DFT results

compound; space group; functional; theoretical Eg [eV]; experimental value
monoclinic Al2 Te3; Cc, No. 9; DFT-HSE06; 2.19; Al2 Te3 (phase not stated): band gap = 2.5 eV